First-principles data

DFT (PBEsol) gives the (10-10) anti-NiAs-type niobium nitride surface (7.7 Å film) a WF of 3.67 eV. In the lab, NbN (phase not stated) shows a work function of 3.92 eV.
vdW-DF-C09 predicts that the (001) surface of CrB-type NbB (space group Cmcm) (9.5 Å film) has a WF of 3.39 eV. Experimentally, NbB (Cmcm) has a work function of 3.61 eV (298 K).
DFT (LDA) predicts that a free-standing 2D crystal of CrPSe₄ (space group C2/m) (1 layer) has a WF of 5.25 eV.
DFT (PBE) gives the (11-20) surface of EuAl2Si2 (space group P-3m1) (4.2 Å film) a WF of 3.78 eV.
BLYP gives the (001) SnNiCu₂ surface (space group Cmcm) (8.7 Å film) a WF of 4.13 eV.
DFT (LDA) predicts that a sheet of ZrTe2 (space group P-3m1) (3 layers) has a WF of 5.12 eV.
DFT (r2SCAN) gives the (010) ordered Ta₀.₅Nb₀.₅C surface (space group C2/m) (7.9 Å film) a WF of 3.80 eV.
r2SCAN+SOC gives a film with its surfaces parallel to the (11-20) planes of ordered Hf₀.₅Zr₀.₅ (about 10 Å thick, with Mg for the outermost Hf) a WF of 3.32 eV.
DFT (PBE) gives the (010) MnP-type chromium phosphide surface (space group Pnma) (4.5 Å film) (remark: doubtful) a WF of 4.66 eV.
DFT (PBE) gives vanadium incorporated on the molybdenum sublattice in a sheet of ordered W₀.₅Mo₀.₅S₂ (under +2% of biaxial strain in its plane, 25% V) a WF of 5.80 eV.
DFT (LDA) predicts that the (10-10) surface of MgYTl (space group P-62m) (19.6 Å film) has a WF of 3.15 eV.
DFT (r2SCAN) gives the (111) L12 SnPd₃ surface (space group Pm-3m) (11.5 Å film) a WF of 4.70 eV.